Simulation summary

When Sr5Ta4O15 (space group #164) is calculated with r²SCAN, the volume is 13.3 A^3/atom.
When SrPb2Bi (space group #63) is calculated with r²SCAN+rVV10, the volume is 32.8 A^3/atom.